Crystal  Space group  System  Method  Remark  Result
VCoPtPd  I-4m2  (100) surface, 9.3 Å film  PBEsol  doubtful  theoretical VBM–CBM gap 0.00 eV
TiAlV2C4  P-1  neutral Va(Al), 32-atom cell  HSE06  -  electronic density of states near the Fermi level (within about 0.4 eV) 0.190 states/eV per atom